First-principles data

Compound, Theory, Electron barrier Φ_e [eV], experiment
Al–GaP(110) interface, r2SCAN, 1.63, "Al on GaP: Schottky barrier for electrons 1.05 eV (298 K, chemically prepared surface, photoresponse)"